Simulation summary

Crystal & Symmetry & Theory & Incompressibility [GPa] \\
\hline
Ba3Lu2O6 & No. 139 & PBEsol & 97 \\
Cu4MnNiGe2S8 & No. 38 & MACE-MPA-0 (machine-learned potential) & 73 \\